Computed values

According to HSE06 hybrid DFT, a Sr$_{3}$Al$_{2}$As$_{4}$(110) slab (C2/c, no. 15) (top layer Sr, then As, from the bulk band edges) has an electron affinity of 1.62 eV. At the r2SCAN+rVV10 level, a BaCaZnP$_{2}$(010) slab (Cmc2$_{1}$, no. 36) (top layer Ba, then P) shows a filled surface states above valence top of 0.12 eV and a tensile surface stress averaged over directions of 0.7 N/m.